Simulation summary

BiMnVO5 (P21/c) / r²SCAN+U / shear modulus: 35 GPa / Young's modulus: 90 GPa
Mg3(BO3)(OH)2F (P21/m) / r²SCAN+rVV10 / net magnetic moment: 0.00 μB/atom
CrVO4-type InVO4 / r²SCAN+rVV10 / formation energy: -2.31 eV/atom
ZrVMo (Imma), (112) surface / r2SCAN / surface energy: 2.46 J/m2